Simulation summary

Formula & Symmetry & Theory & Remark & Highest phonon wavenumber at q = 0 (without LO–TO splitting) [cm^-1] \\
\hline
C7H9NO2S & P1 & r2SCAN+D3(BJ) & without LO-TO splitting & 3526 \\
cubic Ga₄Bi₃N (gallium bismuth nitride) & Pm-3m, No. 221 & PET-OMat-S (machine-learned potential) & without LO-TO splitting & 158 \\
tetragonal intermetallic MnFe₄Co₁₅ & P4/mmm, No. 123 & PET-OMat-S (machine-learned potential) & without LO-TO splitting & 282 \\
cubic intermetallic WCo₇ & Fm-3m, No. 225 & PET-OMat-S (machine-learned potential) & without LO-TO splitting & 270 \\
rhombohedral intermetallic Nb₆Cu₇ & R-3m, No. 166 & PET-OMat-S (machine-learned potential) & without LO-TO splitting & 299 \\
monoclinic As₂InSe₄Cl & C2/m, No. 12 & PET-OMat-S (machine-learned potential) & without LO-TO splitting & 225 \\
rhombohedral SrPd₄O₈ (strontium palladium oxide) & R-3m, No. 166 & CHGNet 0.3.0 (machine-learned potential) & without LO-TO splitting & 455 \\
CaCu2O3 & Cmmm & MACE-MPA-0 (machine-learned potential) & without LO-TO splitting & 564 \\
orthorhombic C₈O₄Te₂ & Pnnm, No. 58 & HSE06+D3 & without LO-TO splitting & 1903 \\
hexagonal GaV₄C₂As & P-6m2, No. 187 & PET-OMat-S (machine-learned potential) & without LO-TO splitting & 658 \\
orthorhombic LaPtSnSi (lanthanum platinum tin silicide) & Cmcm, No. 63 & PBEsol & without LO-TO splitting & 342 \\
orthorhombic W₂B₃ (tungsten boride) & Cmcm, No. 63 & PBEsol & without LO-TO splitting & 822 \\